First-principles data

At the r²SCAN+rVV10 level, SiH2I2 adsorbed on fluorinated bixbyite Y2O3(111), with 3.1 bridging F per nm² (coverage 0.52 per nm², intact) (remark: at best metastable, as a reacted form is lower in r2SCAN+rVV10) shows a q_ads (Bader, net) of 0.01 e and a change in vacuum level on adsorption of 0.77 eV. At the HSE level, an N vacancy with added 2 F near the interface of SiO2 on the polar faces of Al0.25Ga0.75N (1.3 Å into the Al0.25Ga0.75N from interface 1, the metal face, (0001), of Al0.25Ga0.75N against SiO2) (remark: one site in one model; its depth differs with its charge) shows a total spin moment in charge state -2 of 1 μ_B and a max. Hirshfeld spin per atom (Ga, q = -2) of 0.45 μ_B. At the r²SCAN-D4//ωB97X-D3(BJ) level, the reactant complex of the gas-phase abstraction Cu(P(CH3)3)Cp + H → Cu(P(CH2)(CH3)2)Cp + H2 (multiplicity = 2) (remark: not checked against measurements) shows an enthalpy relative to the separated reactants at 298 K of -113.3 kJ mol⁻¹. At the GGA-PBEsol level, the band of the rock of CH3 bonded to N (the 3rd highest in wavenumber of 4 such; one mode per cell) at the reacting site after the step SiMe3(NMe2) → SiMe3* + NMe2* on adsorbate-free Mo(110) (computational cell 1.1 nm² in area) (remark: such values missed their lab check in r2SCAN+rVV10; the product may have lower forms) shows a harmonic normal-mode frequency of 1026 cm⁻¹. At the r²SCAN level, Te-substituted AlN (P63mc, N-site dopant fraction 2.78%, dopant concentration 1.3×10²¹ cm⁻³) (neutral dopant superlattice, lattice fixed at the undoped r2SCAN value, Cs site, without SOC) (remark: not checked against measurements) shows an Ω_cell × rms electron–dopant matrix element Mkk′ for k and k′ 0.63 Å⁻¹ apart at 0.80 eV from the band edge of 69 eV Å³. At the r²SCAN level, an In atom (bonded to 6 O; 2.58 Å from the defect) at interstitial H (charge -1; as a hydroxyl; nearest metals Zn at 2.3 Å, In at 2.6 Å, In at 2.6 Å, Zn at 2.9 Å and In at 3.0 Å) in a-In–Ga–Zn–O with cation ratio In:Ga:Zn = 4:1:1 (remark: not checked against measurements; a learned potential made the glass; it may ionize in a larger cell; metals trap two of the electrons, and in HSE06 such forms are almost never as stable as charge +1; without the cell's charged background, about 0.2 eV higher per unit of positive charge; with the core hole its sign may differ) shows an In 1s binding energy shift in the initial-state approximation, relative to the In mean in the pristine film of -0.12 eV and an initial-state In 1s core-level shift (CLS) from the same atom's binding energy in the pristine structure of -0.06 eV. At the LAK on r²SCAN geometries level, a Ga atom (bonded to 4 O; 3.98 Å from the defect) at an O vacancy (charge 0; the missing O was bonded to 3 Ga; nearest metals Ga at 1.6 Å, Ga at 2.5 Å, Zn at 2.6 Å, Ga at 2.6 Å and Ga at 3.3 Å) in amorphous In-Ga-Zn oxide (In:Ga:Zn = 1:3:2) (remark: such values missed their lab check; a learned potential made the glass) shows a C_Q(⁷¹Ga) of 19.4 MHz. According to dielectric-dependent range-separated hybrid r²SCAN, C on N's site beside a vacancy of N in free-standing monolayer h-BN (remark: such values missed their lab check) has a (+/0) donor level above the valence band of 1.79 eV, a Fermi-level position of the +1/0 charge-state transition, with the vacuum level as zero of -6.05 eV, a (0/−) acceptor level above the valence band of 6.04 eV and a Fermi-level position of the 0/-1 charge-state transition, with the vacuum level as zero of -1.80 eV.